DFT results

compound  space group  case  functional  remark  zirconium-91 principal hyperfine coupling (smallest in magnitude) [MHz]  intermediate-magnitude principal value of the ⁹¹Zr hyperfine tensor [MHz]  ⁹¹Zr principal hyperfine coupling constant of largest magnitude [MHz]
monoclinic ZrO2  No. 14  complex formed by Ge substituting for Zr and Sr substituting for Zr, charge -1, spin 1/2, about C1 symmetry, nucleus: Zr with 7 O at 2.07 to 2.21 Å, 2.16 Å from the atom with the most spin  DFT-HSE06  this charge is never the stable one; the isotropic part is numerically unsure by about 3 MHz; the isotropic part lacks core polarization  5.57  5.93  6.67